When the gas-phase ion-pair formation e⁻ + MeOCH2CH2OMe → CH3OCH2CH2OCH2⁺ (rearranged) + H⁻ + e⁻ (parent molecule: 1,2-dimethoxyethane) is calculated with ωB97M-V//ωB97X-D3(BJ) (remark: not checked against measurements), the 0 K thermochemical limit for the reaction is 9.42 eV.

When rutile TiO2 with 1 Zr for Ti in 8 formula units ((110) film clamped to the lattice of IrO2, space group Cm, the ideal rutile cell's axes a ≤ b) is calculated with PBEsol (remark: not checked against measurements; for one orientation of the dopants; its symmetry isn't settled), the length of lattice vector a is 4.518 Å, the unit-cell dimension b is 4.518 Å, the unit-cell dimension c is 3.154 Å, the volume per formula unit is 32.19 Å3 and the maximum absolute deviation of the lattice angles α, β, γ from 90° is 0.4 degrees.

When one Kr atom in vitreous Si3N4 (saddle-point configuration in one cell's bottleneck window, ringed by 5 Si and 5 N, centered 1.68 Å from the nearest glass atom before guest insertion, minimum Kr–Si separation 2.39 Å) is calculated with r2SCAN+rVV10 (remark: a learned potential made the glass; bonds of the glass change; a lower path may be missing), the harmonic wavenumber ν̃ of the highest-frequency guest mode in a rigid glass matrix is 290 cm-1 and the harmonic vibrational frequency of the guest's 2nd highest mode with the glass atoms frozen is 240 cm-1.

When fcc Cu Σ11 (113)[1-10] symmetric tilt grain boundary containing H solute (1 solute atom per 0.85 nm²) is calculated with RPBE (remark: the same calculation in r2SCAN missed its lab check), the ΔE_seg for the lowest-energy segregation site, bulk Cu interstitial reference (negative = attractive) is -0.08 eV.

We ran scalar-relativistic CCSD(T) on the Be–K pair (neutral atoms, isolated) (lowest-lying state found, measured from the free-atom dissociation limit) (remark: not checked against measurements) and found that its two-body interaction energy at 0.7 Å separation is 103.4 eV, its two-body interaction energy at 0.8 Å separation is 69.64 eV, its two-body interaction energy at 0.9 Å separation is 46.51 eV, its two-body interaction energy at 1 Å separation is 31.21 eV, its two-body interaction energy at 1.1 Å separation is 21.35 eV and its two-body interaction energy at 1.2 Å separation is 15.06 eV.

When SiMe3(NMe2) adsorbed on hydroxylated wurtzite ZnO(0001), with 5.6 bridging OH per nm² (coverage 0.92 per nm², intact) is calculated with r2SCAN+rVV10 (remark: the slab has an unscreened polarization field; a bond of the surface opens), the Bader net charge on the adsorbed molecule or its fragments is 0.06 e and the vacuum energy level shift on adsorption is 0.20 eV.

When a Ga atom (bonded to 4 O at 1.84 to 1.87 Å) in In-Ga-Zn oxide (amorphous, 2:2:1 metal atomic ratio) (no defects, quench #7) is calculated with HSE06 on r2SCAN geometries (remark: such values missed their lab check; a learned potential made the glass), the ⁷¹Ga C_Q is -12.3 MHz.

We ran rev-vdW-DF2 on r2SCAN+rVV10 geometries on Fe (single atom) / pristine free-standing graphene (remark: the same calculation in r2SCAN+rVV10 missed its lab check) and found that its adsorption energy at the most stable site, relative to the isolated atom (positive = bound) is 0.54 eV and its ΔE_TS for atom permeation, referenced to the gas-phase atom is 5.94 eV.

When the reaction MoCl5 → MoCl4* + Cl* at a full inhibitor layer of acetylacetone (enol) (bound by Hacac + OH* → C5H7O2* + H2O; 3.0 per nm²), less one molecule per cell, on hydroxylated monoclinic ZrO2 (-111) surface with a bridging OH density of 4.5 nm⁻² (1.33 nm² supercell) is calculated with optB88-vdW//r2SCAN+rVV10 (remark: not checked against measurements; the reference layer relaxed to a lower form), the final-state energy with products adsorbed, relative to reactants at infinite separation is -1.85 eV.

When the gas-phase conversion of TaCl5 to Ta(HCOO)Cl4 via protonolysis by HCOOH with release of HCl is calculated with r2SCAN-D4//ωB97X-D3(BJ) (remark: the same calculation in ωB97M-V missed its lab check on transition metals' reaction enthalpies), the Δ_rH(298 K) is -23.3 kJ mol⁻¹.

When a Ga atom (bonded to 4 O at 1.83 to 1.90 Å) (the lower in coupling of 2 such) in amorphous In-Ga-Zn oxide (In:Ga:Zn = 1:1:2) (defect-free, quenched sample 5) is calculated with LAK on r2SCAN geometries (remark: such values missed their lab check; a learned potential made the glass), the ⁷¹Ga C_Q is -13.5 MHz.

When the C–Fe pair (neutral atoms, isolated) (screened-to-unscreened ratio of the internuclear potential, for the lowest state found) is calculated with scalar-relativistic r2SCAN (remark: not checked against measurements), the screening function φ(0.35 Å) is 0.140, the screening function φ(0.4 Å) is 0.114, the screening function φ(0.45 Å) is 0.0937, the screening function φ(0.5 Å) is 0.0757, the screening function φ(0.6 Å) is 0.0479 and the screening function φ(0.7 Å) is 0.0293.